{"formula": "WMo₂Si₆", "sg": "C222", "case": "-1.5% biaxial strain in the (001) plane", "xc": "LAK", "calculated minimum direct band gap [eV]": 0.817}